| Compound | Symmetry | System | Method | Result |
|---|---|---|---|---|
| (11-20) BiSb surface | R3m | 11.2 Å slab | PBEsol+D3(BJ) | calculated band gap 0.00 eV |
| (11-20) InGaAsSb surface | R3m | 8.8 Å slab | GGA-PBE | ionisation energy 4.75 eV |
| HfZrN2 | C2/m | oxygen-for-nitrogen substitution (O_N) (next to 2 Hf and 4 Zr), with 12.5% oxygen | GGA-PBE | unit-cell edge length a 10.71 Å; length of lattice vector b 3.224 Å; lattice parameter c 5.617 Å; mean dopant–neighbour distance over the 6 closest atoms 2.355 Å; ΔV/V (per-atom volumes) 0.207 % |
| (10-11) FePt2Ni2 surface | R-3m | 6.9 Å slab | GGA-PBEsol | mean distance to the closest neighbouring atom 2.450 Å; distance between the top and bottom atomic planes of the slab 5.953 Å; shortest interatomic distance 2.364 Å |